First-principles data

NpBa2Rb3Se6 (space group C2/m) was studied in HSE06, where its calculated E_gap equals 1.13 eV.

Within r²SCAN+rVV10, Y6GeAs2Te3 (space group C2/m) is found to have a magnitude of e²qQ/h at the As site of 7.40 MHz and a maximum arsenic nuclear quadrupole resonance (NQR) frequency of 3.70 MHz.

Within r2SCAN, AmRbO2 (space group P6_3/mmc) is found to have a spontaneous magnetization of 0.95 T and a degree of spin polarisation at the Fermi energy of 100 %.

La4Ni3Sn (space group Pmm2) was studied in r2SCAN, where its bulk resistivity times mean free path along the axis where the product is largest equals 43.3 ×10⁻¹⁶ Ω m².

Fe2CaSrO5 (space group Pna2_1) was studied in r²SCAN+U, where its hole effective mass along the a axis equals 0.40 m_0 and its hole mass along the b-axis equals 0.60 m_0.

Within HSE06, tungsten difluoride dioxide (WO2F2) (space group Cc) is found to have a calculated Eg (direct) of 4.72 eV, a calculated fundamental gap including spin–orbit effects of 3.80 eV and a calculated min. direct gap (incl. SOC) of 4.67 eV.

SnU3K2S8 (space group R3m) was studied in r²SCAN+rVV10, where its electron effective mass m* equals 3.30 m_0.

Within r²SCAN shifted to the HSE06 gap, LaLiOTe (space group P4/nmm) is found to have a long-wavelength refractive index of 2.39, a clamped-ion dielectric permittivity ε(∞) of 5.73, a 589 nm refractive index of 2.54, a double refraction at long wavelengths of 0.065, a birefringence (λ = 589 nm) of 0.084 and an Abbe number Vd of 13.

K3NpO4(OH)2·2H2O (space group P21/c) was studied in r2SCAN, where its C44 equals 13.9 GPa, its C55 equals 18.1 GPa, its C66 equals 13.8 GPa, its C15 equals -1.5 GPa, its C25 equals 3.2 GPa and its C35 equals -1.8 GPa.

Ti2RbCl8 (space group P-1) was studied in r²SCAN+U+rVV10, where its total magnetic moment per atom equals 0.09 μB/atom.

K4SiSe4 (space group P4_2/nmc) was studied in r²SCAN+rVV10, where its ΔHf equals -1.25 eV atom⁻¹.

La3Ni3Ge2 (space group Cmcm) was studied in r2SCAN, where its Re(ε) at 633 nm equals -0.81 and its imaginary part of the dielectric function at 633 nm equals 17.

Within r²SCAN+rVV10, C16H14Ag2CuN6 (space group C2/c) is found to have a V/N of 11.5 Å³ per atom.

Sn6Ag6Y (space group Immm) was studied in r2SCAN, where its reflectance at 450 nm equals 65 %, its reflectance at 550 nm equals 68 %, its reflectance at 633 nm equals 69 % and its reflectance at 650 nm equals 70 %.

NH4BH4 (space group Pma2) was studied in r²SCAN+rVV10, where its V/N equals 6.7 Å³ per atom.

Ga3RuSc3 (space group C2/m) was studied in r2SCAN, where its 3d-projected local density of states at the Fermi level per eV per scandium atom equals 0.78, its 4d-projected local density of states at the Fermi level per eV per ruthenium atom equals 0.54, its 4s-projected local density of states at the Fermi level per eV per gallium atom equals 0.022 and its 4p-projected local density of states at the Fermi level per eV per gallium atom equals 0.31.